{"formula": "HfO₂ in the tetragonal P42/nmc phase with 12.5% gallium and 12.5% niobium substitution on the cation sublattice", "case": "zero stress, one Hf₂₄Ga₄Nb₄O₆₄ special quasirandom structure (SQS)", "xc": "r2SCAN meta-GGA", "remark": "the same calculation in r2SCAN+rVV10 missed its lab check; the tetragonal cell is distorted, and is tetragonal only on average", "energy relative to the polar orthorhombic Pca2_1 phase [meV per formula unit]": -6.5}
{"formula": "antipolar Pbca-Hf₀.₅Zr₀.₅O₂ with 6.25% of the host cations replaced by calcium and 3.12% of the oxygen sites left vacant to compensate", "case": "zero stress, one Hf₁₅Zr₁₅Ca₂O₆₂ special quasirandom structure (SQS)", "xc": "r2SCAN+rVV10", "remark": "not checked against measurements", "energy relative to the polar orthorhombic Pca2_1 phase [meV per formula unit]": -17.9}
{"formula": "tetragonal (P42/nmc) ZrO2 with Al on 3.12% of the cation sites, Y on 3.12% of the cation sites and compensating vacancies on 1.56% of the O sites", "case": "stress-free, one quasi-random Zr30AlYO63 cell", "xc": "HSE06 on r2SCAN+rVV10 geometries", "remark": "the same calculation in r2SCAN+rVV10 missed its lab check", "energy relative to the polar orthorhombic Pca2_1 phase [meV per formula unit]": 1.6}
{"formula": "monoclinic P21/c HfO₂ with Zr replacing 50% of the cations, the Zr filling neighbouring cation planes one after another, normal to the polar phase's c axis", "case": "variable-cell relaxation to zero stress, Hf₁₆Zr₁₆O₆₄ supercell", "xc": "DFT (PBEsol)", "remark": "not checked against measurements", "energy relative to the polar orthorhombic Pca2_1 phase [meV per formula unit]": -56.6}
{"formula": "tetragonal (P42/nmc) ZrO₂:Be with Be at a cation-site fraction of 3.12% and compensating V_O at an O-site fraction of 1.56%", "case": "zero stress, one Zr₃₁BeO₆₃ special quasirandom structure (SQS)", "xc": "HSE06 on r2SCAN+rVV10 geometries", "remark": "the same calculation in r2SCAN+rVV10 missed its lab check", "energy relative to the polar orthorhombic Pca2_1 phase [meV per formula unit]": 2.5}
{"formula": "V-doped antipolar o-Hf₀.₅Zr₀.₅O₂ (Pbca) with 12.5% V and 3.12% compensating vacancies, both as fractions of the cation sites", "case": "zero stress, one Zr₁₄Hf₁₃V₄O₆₄ special quasirandom structure (SQS)", "xc": "r2SCAN+rVV10", "remark": "not checked against measurements", "energy relative to the polar orthorhombic Pca2_1 phase [meV per formula unit]": 26.2}
{"formula": "monoclinic (P21/c) ZrO2 with Ta on 12.5% of the cation sites and compensating vacancies on 3.12% of the cation sites", "case": "stress-free, one quasi-random Zr27Ta4O64 cell", "xc": "DFT (PBEsol)", "remark": "not checked against measurements", "energy relative to the polar orthorhombic Pca2_1 phase [meV per formula unit]": -53.6}
{"formula": "Yb-doped monoclinic ZrO₂ (P21/c) with Yb on 12.5% of cation sites and charge-compensating vacancies on 3.12% of O sites", "case": "zero stress, one Zr₂₈Yb₄O₆₂ special quasirandom structure (SQS)", "xc": "DFT (PBEsol)", "remark": "not checked against measurements", "energy relative to the polar orthorhombic Pca2_1 phase [meV per formula unit]": -35.5}